First-principles data

(101) surface of α-cristobalite SiO<sub>2</sub> with 4.9 Q³ silanols/nm², band of the symmetric C-H stretch of CH2 bonded to two C (one mode per cell) at the reacting site after the step Ru(chd)(CO)3 → Ru(chd)(CO)2* + CO (chd = 1,3-cyclohexadiene), 1.6 nm² cell by DFT (PBEsol) (remark: such values missed their lab check in r2SCAN+rVV10; the product may have lower forms) -> harmonic wavenumber 2937 cm-1